| Compound | Space group | Case | Method | Remark | Result | experiment |
|---|---|---|---|---|---|---|
| rock-salt strontium selenide | - | - | PBEsol | - | lattice constant a 6.204 Å; density 4.633 g/cm³; mean distance to the nearest neighbour 3.102 Å; mean distance from Sr to its 6 nearest neighbours 3.102 Å | a = 6.23 Å (cF8), density 4.54 g/cm³ |
| silicon monotelluride | - | Ga atom occupying a Si lattice site in a sheet, 1/18 substitution | r2SCAN | - | lattice constant a 3.848 Å; lattice constant b 4.073 Å; height between the outermost atoms 4.654 Å; mean distance from the doped site to its 4 nearest neighbours 2.522 Å; change in area per atom -0.082 % | - |
| ullmannite-type IrSbSe | #198 | Fe atom occupying an Ir lattice site, 1/8 substitution | LDA | - | net spin moment of the cell 1 μB; largest spin moment on one atom 1.111 μB | - |
| strontium calcium magnesium phosphide (SrCaMgP2) | - | thin (110)-oriented layer, thickness: approx. 8 Å, indexing: ordered cell, substitution: Hg for outermost Ca | HSE06 | - | electron affinity 2.70 eV | - |
| Ga4 S2 Se1 Te1 | #6 | free-standing 2D crystal, 1L | GW (G₀W₀@r2SCAN) | - | calculated smallest direct gap 3.086 eV | - |
| Hf2 Pt1 Se3 Te3 | #8 | free-standing 2D crystal, 1L | r2SCAN+D3(BJ) | - | cleavage energy 0.35 J/m2 | - |
| ScHf2Rh4Zn intermetallic | #166 | Hg atom occupying a Zn lattice site, 1/4 substitution | HSE06 | - | density of states within about 0.4 eV of the Fermi level 0.423 states/eV per atom | - |
| yttrium copper phosphide (YCu3P2) | #164 | - | r2SCAN | - | density of states within about 0.4 eV of the Fermi level 0.084 states/eV per atom | - |
| Be1 Sb2 Si1 | #122 | - | SevenNet-l3i5+D3(BJ) (machine-learned potential) | - | shear modulus (Hill average) 28.82 GPa; Young's modulus (Hill average) 77.01 GPa; elastic constant C11 102.8 GPa; elastic constant C12 66.98 GPa; elastic constant C13 65.50 GPa; elastic constant C33 103.7 GPa | - |
| Rh3Cu intermetallic | #187 | neutral Rh-on-Cu antisite defect, 36 atoms per supercell | HSE06 | - | density of states within about 0.4 eV of the Fermi level 1.058 states/eV per atom | - |
| Ta2NbW3Mo6 intermetallic | #71 | - | PBEsol | without LO-TO splitting | highest zone-center phonon frequency 264 cm-1 | - |
| Cd3Zn3S2Se4 | P3m1 | neutral Cd-on-Zn antisite (next to 3 S and 1 Se), 48-atom cell, from the pure elements | vdW-DF-cx | doubtful: it includes the strain energy of another functional's geometry | formation energy 0.03 eV | - |
| rubidium palladium phosphide (Rb2PdP2) | #63 | (100) surface plane, slab thickness = 9.7 Å | MACE-MPA-0 (machine-learned potential) | - | surface energy 0.29 J/m2 | - |
| AgAlSeS | I212121 | - | HSE06 | doubtful: the cell and its end members may not have kept one structure | energy of mixing from AgAlS2 and AgAlSe2 in the I-42d structure 5.632 meV/atom | - |
| PdAu3In2 intermetallic | #12 | - | BEEF-vdW | doubtful: it includes the strain energy of another functional's geometry | formation energy -0.12 eV/atom | - |
| CaMg2Rh intermetallic | #62 | - | r2SCAN+SOC | - | density of states within about 0.4 eV of the Fermi level 0.463 states/eV per atom | - |
| (11-20)-oriented C1 N1 Ta2 surface | #187 | slab thickness = 7.4 Å | LDA | - | density of states within about 0.2 eV of the Fermi level 0.601 states/eV per atom | - |
| delafossite copper aluminum oxide | #166 | Rh atom occupying an Al lattice site, 1/7 substitution | OFR2 | doubtful: it includes the strain energy of another functional's geometry | substitution energy 5.47 eV | - |
| molybdenum manganese boride (MoMn2B4) | #71 | (100) surface plane, slab thickness = 6.0 Å | PET-OMat-S (machine-learned potential) | - | surface energy 2.94 J/m2 | - |
| Ga5 In3 Se7 Te1 | #156 | neutral Ga-site vacancy (site 1 of 5), 48 atoms per supercell, pure elements as reference | r2SCAN+D4 | - | formation energy 3.17 eV | - |
| titanium gallium carbide (Ti4GaC2) | #63 | neutral Ga-on-C antisite defect, 42 atoms per supercell | r2SCAN | - | density of states within about 0.4 eV of the Fermi level 0.494 states/eV per atom | - |
| Sc2ZrPd3 intermetallic | #123 | - | HSE06 | - | density of states within about 0.4 eV of the Fermi level 0.682 states/eV per atom | - |
| MgTiNi4 intermetallic | #216 | neutral Ni-on-Ti antisite defect, 24 atoms per supercell | HSE06 | - | density of states within about 0.4 eV of the Fermi level 0.622 states/eV per atom | - |
| RuB | P-6m2 | (11-20) surface, 5.7 Å film | PBEsol | - | work function 4.38 eV | - |
| F5 Na1 O1 Rb2 Zr1 | #107 | neutral Na-on-Rb antisite defect, 30 atoms per supercell | HSE06 | - | calculated widest gap near the Fermi level 6.612 eV; calculated gap between filled and empty levels 6.612 eV | - |
| (010)-oriented Ag2 Ge1 Hg1 S3 Te1 surface | #8 | slab thickness = 12.0 Å | r2SCAN+D3(BJ) | - | calculated band gap 1.15 eV | - |
| Cs3RbTeSSe4 | Cm | - | PBE0 | - | calculated band gap 2.51 eV | - |
| lutetium copper oxide (Lu2Cu2O5) | #12 | - | WC | doubtful: it includes the strain energy of another functional's geometry | formation energy -2.32 eV/atom | - |
| (110)-oriented elpasolite Rb2NaNiF6 surface | - | slab thickness = 11.8 Å | r2SCAN | - | mean distance to the nearest neighbour 2.115 Å; distance between the film's outermost nuclei 11.20 Å; shortest distance between two atoms 1.779 Å | - |
| C1 La6 N2 | #2 | - | LDA | doubtful: it includes the strain energy of another functional's geometry | formation energy -0.73 eV/atom | - |
| Ga1 Ge1 In1 Te3 | #156 | Zn atom occupying a Ga lattice site, 1/4 substitution | HSE06 | - | density of states within about 0.4 eV of the Fermi level 0.304 states/eV per atom | - |
| MgRuO4 | P2/c | (001) surface, 5.0 Å film | MACE-MPA-0 (machine-learned potential) | - | surface energy 0.72 J/m2 | - |